DFT results

| Crystal | Symmetry | Case | Theory | Remark | Result |
|---|---|---|---|---|---|
| hydroxylated α-Al$_2$O$_3$(0001) surface with 15.3 bridging OH groups per nm² | - | band of the torsion of CH3 bonded to Si (3 modes per cell) at the reacting site after the step O-H* + SiMe2(NMe2)2 → O-SiMe2(NMe2)* + HNMe2, 1.4 nm² cell | r2SCAN+rVV10 | such values missed their lab check in r2SCAN+rVV10; the product may have lower forms; less sure, as it couples to atoms that were held | intensity-weighted ⟨ν̃_harm⟩ 346 1/cm; ω$_{harm}$ (D in place of H) 276 1/cm |
| Si(110) with adsorbed H covering the rest of the surface | - | band of the rock of SbH2 bonded to Si (one mode per cell) at the reacting site after the step SbH3(g) → SbH2* + H* (at two bonded surface atoms (bare Si and bare Si)), 1.3 nm² cell | rev-vdW-DF2 | the product may have lower forms | harm. freq. 519 1/cm |
| gaseous CFClBr | - | name: bromochlorofluoromethyl radical | ωB97X-D3(BJ) | - | harmonic vibrational wavenumber (mode 1 of 6, in increasing order) 234 1/cm; harmonic vibrational wavenumber (mode 2 of 6, in increasing order) 336 1/cm; harmonic vibrational wavenumber (mode 3 of 6, in increasing order) 431 1/cm; harmonic vibrational wavenumber (mode 4 of 6, in increasing order) 552 1/cm; harmonic vibrational wavenumber (mode 5 of 6, in increasing order) 922 1/cm; harmonic vibrational wavenumber (mode 6 of 6, in increasing order) 1194 1/cm |
| (0001) face of beta-Si$_3$N$_4$ carrying 6.0 NH$_2$ sites and 6.0 NH sites per nm² | - | band of the rock of CH3 bonded to Si (the 2nd highest in wavenumber of 3 such; one mode per cell) at the reacting site after the step N-H* + SiMe3Cl → N-SiMe2Cl* + CH4, 1.5 nm² cell | r2SCAN+rVV10 | such values missed their lab check in r2SCAN+rVV10; the product may have lower forms | harm. freq. 757 1/cm |
| Ge(110) with adsorbed H covering the rest of the surface | - | band of the torsion of SiH bonded to Ge (mixed with the bend of H bonded to Ge and Si; one mode per cell) at the reacting site after the step SiH3* → SiH* + H2(g) (at two bonded surface atoms (Ge-SiH3 and Ge-H)), 1.4 nm² cell | PBEsol | the product may have lower forms | harm. freq. 413 1/cm |
| hydroxylated monoclinic HfO2(001), with 7.6 bridging OH per nm² | - | band of the antisymmetric deformation of CH3 bonded to Si (6 modes per cell) at the reacting site after the step O-H* + SiMe3(NMe2) → O-SiMe3* + HNMe2, 1.1 nm² cell | r2SCAN+rVV10 | such values missed their lab check in r2SCAN+rVV10; the product may have lower forms | intensity-weighted ⟨ν̃_harm⟩ 1455 1/cm; ω$_{harm}$ (D in place of H) 1049 1/cm |
| gaseous SiHClI⁻ | - | singlet, anion of: chloroiodosilyl radical | ωB97X-D3(BJ) | - | harmonic vibrational wavenumber (mode 1 of 6, in increasing order) 112 1/cm; harmonic vibrational wavenumber (mode 2 of 6, in increasing order) 285 1/cm; harmonic vibrational wavenumber (mode 3 of 6, in increasing order) 410 1/cm; harmonic vibrational wavenumber (mode 4 of 6, in increasing order) 694 1/cm; harmonic vibrational wavenumber (mode 5 of 6, in increasing order) 772 1/cm; harmonic vibrational wavenumber (mode 6 of 6, in increasing order) 2003 1/cm |
| C-type Y$_2$O$_3$ | - | N$_\text{O}$, charge -1, C1 symmetry, local vibrational mode: the only one | PBEsol at r2SCAN's lattice | its lab check passed, but had no case like this | harm. freq. 635 1/cm |
| hydroxylated bixbyite In2O3(111), with 3.4 bridging OH per nm² | - | band of the In-O stretch of OH bonded to Hf and In (mixed with the skeletal bend at Hf bonded to three Cl and two O; skeletal bend at OH bonded to three In; one mode per cell) at the reacting site after the step O-H* + HfCl4 → O-HfCl3* + HCl, 1.8 nm² cell | rev-vdW-DF2 | such values missed their lab check in r2SCAN+rVV10; noisy force constants; the product may have lower forms; less sure, as it couples to atoms that were held | harm. freq. 376 1/cm |
| hydroxylated (10$\bar{1}$0) face of wurtzite-phase ZnO with singly coordinated OH at 3.0 nm⁻², bridging OH at 3.0 nm⁻² and molecular H$_2$O at 3.0 nm⁻² | - | band of the Zn-O stretch of OH bonded to Zn (mixed with the torsion of OH bonded to Zn; 4 modes per cell), 1.3 nm² cell | rev-vdW-DF2 | such values missed their lab check in r2SCAN+rVV10 | intensity-weighted ⟨ν̃_harm⟩ 463 1/cm |
| m-ZrO$_2$ | - | C$_\text{O}$–Mg$_\text{Zr}$ pair, charge +4, at a 3-fold site of O, C1 symmetry, local vibrational mode: the 3rd highest of 3, mostly of atoms other than the defect's C | r2SCAN | its lab check passed, but had no case like this | harm. freq. 1088 1/cm; vibrational frequency in the harmonic approximation with the defect's C labelled as ¹³C rather than ¹²C 1086 1/cm |
| α-quartz SiO2 | P3221 | interstitial O next to interstitial O, charge -2, C1 symmetry, local vibrational mode: the only one found about its light atoms, shared by the defect's O and O, in a phonon gap | RPBE at r2SCAN's lattice | its lab check passed, but had no case like this; further local modes may be missing | harm. freq. 884 1/cm |